{"compound": "BN", "space_group": "F-43m", "system": "Si on B's site next to a vacancy of N, charge -1, spin 1/2, about C1 symmetry, nucleus: B with 3 N at 1.54 to 1.56 Å and 1 Si at 2.14 Å, with the most spin", "method": "HSE06", "remark": "in a test radical the isotropic part was over 25% off the all-electron value", "smallest-magnitude principal value of the ¹¹B hyperfine tensor [MHz]": 157, "intermediate-magnitude principal value of A(¹¹B) [MHz]": 160, "largest-magnitude principal value of A(¹¹B) [MHz]": 245, "core contribution to A_iso(¹¹B) [MHz]": -34.4}